Calculated properties

Ni6Mg3SiB2 [R-3m]; DFT (r2SCAN); density: 5.64 g/cm³; cohesive energy: 4.60 eV/atom; states at Fermi level: 0.401 per eV per atom